DFT results

1. Mo8Fe6Co2Sr16O45 (space group P1, no. 1): r²SCAN+U calculated density 5.49 g/cm3
2. Ca2AuIn3 (space group Pmm2): r²SCAN imaginary part of the interband dielectric function at 0.5 eV 22, imaginary part of the interband dielectric function at 0.75 eV 23, imaginary part of the interband dielectric function at 1 eV 23, imaginary part of the interband dielectric function at 1.25 eV 13, imaginary part of the interband dielectric function at 1.5 eV 22, imaginary part of the interband dielectric function at 2 eV 20
3. ZnP2N4 (space group R-3, no. 148): r²SCAN shear modulus μ 108 GPa, Young's modulus 280 GPa, Poisson's coefficient ν 0.29, calculated density 4.12 g/cm3, bulk modulus (K) 226 GPa, universal elastic anisotropy index 0.35
4. Sn3GaNi4Ca2 (space group P-4m2, no. 115): r²SCAN unscreened plasma frequency 4.62 eV, square root of the mean-square Fermi velocity 5.07 ×10⁵ m/s, interconnect figure of merit ρλ 12.0 ×10⁻¹⁶ Ω m², minimum plasma frequency 3.68 eV, ħω_p (max) 5.02 eV, product of bulk resistivity and mean free path (ρ0λ) along the optimal axis 9.91 ×10⁻¹⁶ Ω m²
5. K2UNpS6 (space group P21/c): r²SCAN+rVV10 first-neighbor distance r(U–S) 2.54 Å, first-neighbor distance r(Np–S) 2.65 Å, first-neighbor distance r(K–S) 3.22 Å
6. SnIr2La2 (space group Immm, no. 71), Mössbauer signal from 193Ir nuclei: r²SCAN Ir Mössbauer isomer shift with respect to iridium metal 1.28 mm/s
7. RuV (space group P2/m, no. 10): r²SCAN maximum sphere-projected spin moment 0.64 Bohr magnetons
8. Sn2Rh4Sc (space group R-3m, no. 166): r²SCAN ⟨V_Bader⟩(Sc) 9.3 Å3, ⟨V_Bader⟩(Rh) 19.6 Å3, ⟨V_Bader⟩(Sn) 16.7 Å3
9. TiU3Li4S8 (space group R-3m, no. 166): r²SCAN abs(m_spin) on U (SOC) 2.21 Bohr magnetons, abs(m_spin) on Ti (SOC) 1.30 Bohr magnetons, total ms (with SOC) 9.67 μB per formula unit
10. RhAuTe4 (space group P2/m, no. 10): r²SCAN+rVV10 average interband contribution to Im(ε) in the 800–2500 nm range 23
11. AlAg3 (space group Pmmn, no. 59): r²SCAN (remark: metallic, and in good metals electrons carry most of the heat) K/μ 4.55, P-wave velocity VP 4.01 km s⁻¹, shear-wave speed cs 1.65 km s⁻¹, mean sound speed 1.87 km s⁻¹, TD 218 K, minimum lattice contribution to the thermal conductivity 0.62 W/mK
12. ZrAs2O7 (space group P21/c): r²SCAN shifted to the HSE06 gap photon energy at which the direct absorption coefficient reaches 1 μm⁻¹ 6.45 eV, calculated absorption threshold measured from the band-gap energy 0.33 eV, photon energy at which the direct absorption coefficient reaches 10 μm⁻¹ 6.88 eV, linear absorption coefficient (direct transitions, 589 nm) 0.00 per μm, ideal solar cell efficiency for a 0.5 μm thick absorber with direct absorption only 0.0 %